Computed values

[r2SCAN] fluorite-type CuAl2 (Fm-3m, No. 225), (111) surface, film thickness 16.5 Å: work function = 4.44 eV